Simulation summary

At the PBE+D3(BJ) level, an atomically thin sheet of MnBi₂Te₄ (R3̄m, no. 166) (1 layer) shows an ionization energy of 4.7 eV.
According to GGA-PBE, the (112̄0) ScInN₂ surface (P3m1, no. 156) (3.5 Å film) has an ionization energy of 4.5 eV.